Simulation summary

Within DFT-LDA, rhombohedral BAlAsSb (space group R3m, rhombohedral) (remark: doubtful: it includes the strain energy of another functional's geometry) is found to have a ΔHf of 0.05 eV/atom.

orthorhombic ReVHf (space group Imma, orthorhombic) was studied in DFT (PBEsol), where its ΔHf equals -0.41 eV/atom.

Within vdW-DF2, RbTiOSe (space group Pmm2) (remark: doubtful: it includes the strain energy of another functional's geometry) is found to have a ΔHf of -1.82 eV/atom.

Within SevenNet-0 (machine-learned potential), orthorhombic AlRhCu (space group Pmmm, orthorhombic) is found to have a ΔHf of -0.32 eV/atom.

rhombohedral Al2In5As5Sb2 (space group R3m, rhombohedral) was studied in DFT (PBEsol), where its ΔHf equals -0.18 eV/atom.

Within DFT (PBEsol), SrZrPt4 (space group F-43m) is found to have a ΔHf of -0.69 eV/atom.

trigonal MnMgTe2 (space group P3m1, trigonal) was studied in DFT (PBEsol) (remark: not the ground state), where its ΔHf equals -0.33 eV/atom.

Within DFT (PBE), trigonal Al3NPAs (space group P3m1, trigonal) is found to have a ΔHf of -0.56 eV/atom.

Within DFT (PBEsol), tetragonal WZrO5 (space group I4mm, tetragonal) is found to have a ΔHf of -2.59 eV/atom.

Within MACE-MPA-0 (machine-learned potential), monoclinic WSnS2Se2 (space group Cm, monoclinic) (remark: doubtful: it includes the strain energy of another functional's geometry) is found to have a ΔHf of -0.30 eV/atom.

tetragonal CuSbF2Br2 (space group P4mm, tetragonal) was studied in PBE+D3(BJ), where its ΔHf equals -1.21 eV/atom.

tetragonal InLiBr2 (space group P4/mmm, tetragonal) was studied in LAK (remark: doubtful: it includes the strain energy of another functional's geometry), where its ΔHf equals -1.22 eV/atom.

Within MACE-MPA-0 (machine-learned potential), cubic V2ZnSe4 (space group Fd-3m, cubic) is found to have a ΔHf of -0.66 eV/atom.

FeCo3 (space group Pmmm) was studied in SCAN (remark: doubtful: it includes the strain energy of another functional's geometry), where its ΔHf equals -0.05 eV/atom.

Within PET-OMAD-S (machine-learned potential), orthorhombic Ga2LiAs2 (space group Cmmm, orthorhombic) is found to have a ΔHf of -0.05 eV/atom.

trigonal ordered ZrS1.5Se0.5 (space group P3m1, trigonal) was studied in PBE+D3(BJ), where its ΔHf equals -1.60 eV/atom.

protoenstatite (MgSiO3) was studied in MACE-MPA-0 (machine-learned potential), where its ΔHf equals -2.97 eV/atom. Experiment gives it a formation enthalpy of -3.2011 eV/atom (Pbcn, 298 K).

Within DFT (PBEsol), orthorhombic Ga3Ru5 (space group Cmmm, orthorhombic) (remark: doubtful: it includes the strain energy of another functional's geometry) is found to have a ΔHf of -0.11 eV/atom.

Within PET-OMAD-S (machine-learned potential), rhombohedral VTiN2 (space group R-3m, rhombohedral) is found to have a ΔHf of -1.57 eV/atom.

Within PET-MAD-S 1.6 (machine-learned potential), orthorhombic Bi2Pt2YK (space group Pmm2, orthorhombic) is found to have a ΔHf of -0.54 eV/atom.

tetragonal ordered Ba0.5Ca0.5TiO3 (space group P4/mmm, tetragonal) was studied in DFT (PBEsol), where its ΔHf equals -3.21 eV/atom.

Within PET-OMat-S (machine-learned potential), tetragonal Ni2ThSi2 (space group I4/mmm, tetragonal) is found to have a ΔHf of -0.85 eV/atom.

orthorhombic Ni5Fe3 (space group Pmm2, orthorhombic) was studied in r2SCAN meta-GGA (remark: doubtful: it includes the strain energy of another functional's geometry), where its ΔHf equals -0.04 eV/atom.

Within SCAN, cubic ordered Si0.375Ge0.625 (space group P-43m, cubic) is found to have a ΔHf of 0.03 eV/atom.

Within rev-vdW-DF2, rhombohedral PbZn3O4 (space group R3m, rhombohedral) is found to have a ΔHf of -1.41 eV/atom.

Within DFT-LDA, orthorhombic ordered Ba0.5Sr0.5ZrO3 (space group Amm2, orthorhombic) (remark: doubtful: it includes the strain energy of another functional's geometry) is found to have a ΔHf of -3.63 eV/atom.

Within SCAN, tetragonal Hg4CsAs3 (space group P4/mmm, tetragonal) (remark: doubtful: it includes the strain energy of another functional's geometry) is found to have a ΔHf of -0.03 eV/atom.

Within r2SCAN meta-GGA, HfWN2 (space group P-6m2) is found to have a ΔHf of -0.95 eV/atom.

monoclinic ordered PtPdGe0.5Si1.5 (space group Pm, monoclinic) was studied in SCAN (remark: doubtful: it includes the strain energy of another functional's geometry), where its ΔHf equals -0.65 eV/atom.

Within DFT-LDA, monoclinic LiPO2H2 (space group C2/m, monoclinic) (remark: doubtful: it includes the strain energy of another functional's geometry) is found to have a ΔHf of -1.52 eV/atom.

Within DFT (PBE), Ca2Ge2Se3Te3 (space group Cm) (remark: doubtful: it includes the strain energy of another functional's geometry) is found to have a ΔHf of -0.67 eV/atom.

perovskite VCdO3 was studied in DFT-LDA (remark: doubtful), where its ΔHf equals -2.08 eV/atom.